Crystal, Space group, System, Method, Remark, Result
In2Ga2As3Sb, Pm, "+3% biaxial strain in the (001) plane, other dimensions held", mBJ, doubtful: the gap is so narrow that the bands may be crossed or inverted, calculated smallest direct gap 0.115 eV
NaKSeO4, "P-3m1, No. 164", -, optB88-vdW, -, mean electron effective mass 0.55 m_e